## bare α-Al2O3(0001), etch step Br2(g) → Br (on 1 Al) + Br (on 1 O), with the surface's O-Al formed (Br2 breaking its Br-Br bond), 1.37 nm² cell
r2SCAN+rVV10 results
remark: not checked against measurements
activation barrier relative to the adsorbed reactants: 0.42 eV
TS energy relative to isolated reactants: -0.36 eV
reverse barrier (from the adsorbed state): 0.41 eV

## β-Si3N4(0001) with 6.0 × 10¹⁴ OH/cm² and 6.0 × 10¹⁴ NH/cm², etch step (*N)2(*NH)SiF + HCl(g) → (*N)2SiClF···*NH2 (HCl adding across the Si-N back bond (to *NH)), 1.50 nm² supercell
rev-vdW-DF2//r2SCAN+rVV10 results
remark: r2SCAN+rVV10 missed its lab check on barriers; the surface is metastable, as it has a lower form
activation barrier relative to the adsorbed reactants: 1.13 eV

## tetragonal WSi2 in I4/mmm, free-standing (110) slab, 4.09 nm thick,, 18-layer slab at 300 K, current in the [1-1-1] direction
RPBE on rescaled r2SCAN geometries results
remark: not checked against measurements
ballistic electrical conductance per unit transverse length: 12.2 G₀/nm
conductance per unit cross-section in the ballistic limit: 0.229 ×10¹⁵ S/m²
ballistic G/A as a fraction of the bulk value: 1.44
σ/σ_bulk in the constant relaxation time approximation with τ = τ_bulk: 0.876

## planar-constrained layered hexagonal phase of Al0.75Sc0.25N with 8.33% of the cations replaced by Ti and 8.33% of the anions by C, fully relaxed Al32Sc12Ti4C4N44 supercell, one special quasi-random structure
r2SCAN+rVV10 results
remark: the same calculation in HSE06 missed its lab check
calculated VBM–CBM gap (counting any defect levels): 1.34 eV

## amorphous HfO2 surface with OH at an areal density of 6.7 nm⁻², C atom (in C6H17HfN2O; bonded to 2 H, N and C; 1.1 Å below the adsorbate-free surface's top heavy atom) of the adsorbed product of the step O-Hf(NEtMe)3* + H2O → O-Hf(NEtMe)2(OH)* + HNEtMe (earlier: Hf(NEtMe)4 binds at O-H and loses NEtMe as HNEtMe), adsorbed at a surface density of 0.84 × 10¹⁴ per cm²
PBEsol ΔSCF on r2SCAN+rVV10 geometries results
remark: not checked against measurements; one small patch, and a learned potential made the glass; the product may have lower forms
C 1s core-level shift with respect to C bound to 2 H, N and C in gaseous TEMAH: -1.25 eV

## NH3 adsorbed on Al-terminated Ni2Al3(10-11)
r2SCAN+rVV10//rev-vdW-DF2 results
remark: the same calculation in rev-vdW-DF2 missed its lab check
binding energy to the surface (negative if bound): -1.23 eV

## wurtzite GaN in P63mc, Mn–B defect pair (Mn_Ga–B_Ga), net charge +2, S = 1 spin state, roughly Cs-symmetric
DD-PBE0 on HSE06 geometries results
summed spin population Σρ(B): 0.00 electrons
summed spin population Σρ(Ga): 0.09 electrons
summed spin population Σρ(Mn): 2.03 electrons
summed spin population Σρ(N): -0.12 electrons

## hexagonal La2O3 in P-3m1, Al on La's site next to Y on La's site, charge +1, spin 1/2, about C1 symmetry, nucleus: La with 7 O at 2.34 to 2.84 Å, 4.62 Å from the atom with the most spin
PBEsol on HSE06 geometries results
remark: a lower, rearranged state exists; the isotropic part lacks core polarization
¹³⁹La Fermi contact hyperfine coupling: 15.4 MHz
anisotropic ¹³⁹La hyperfine coupling constant b (A∥ = a + 2b): 9.08 MHz

## WS2 (5 layers) in stacking configuration AbA→BcB→CaC→AcA→CbC, registry given bottom first, anions in caps
optB86b-vdW results
remark: not checked against measurements; this method probably binds layers somewhat too strongly
interlayer binding energy per interface: 25.18 meV Å⁻²

## WSe2, tungsten recoil atom, 2H stacking, CN = 6 (Se), 150-atom cell, 0 K, cell parameters from r2SCAN+rVV10, launched in the [0.69 0.31 -1 -0.51] direction, 31° off the nearest bond, miss distance 1.3 Å from the Se atom 2.2 Å in front, one MD trajectory, 27.1 eV PKA
r²SCAN results
remark: not checked against measurements
trajectory's peak potential energy above that of the defect-free crystal: 19.91 eV

## formation of Ir(SiHCl2)(CO)4 from IrH(CO)4 and SiCl2 via gas-phase insertion
ωB97X-D3(BJ) results
change in entropy from reactants to products at 298 K and 1 bar: -174.5 J/(mol K)
ΔZPVE from reactants to products: 6.7 kJ mol⁻¹

## β-Ga2O3 in C2/m, Ca–Be defect pair (Ca_Ga–Be_Ga), charge 0, on the Ga site with 4 O at 1.84 to 1.87 Å and the Ga site with 6 O at 1.94 to 2.08 Å, atom: O with 1 O at 1.51 Å, 1 Be at 1.72 Å, 1 Ga at 2.16 Å and 1 Ca at 2.40 Å, 1.7 Å from the defect
r2SCAN ΔSCF results
remark: such values missed their lab check
initial-state component of the oxygen 1s XPS chemical shift, referenced to the same crystallographic site in the defect-free host: 2.01 eV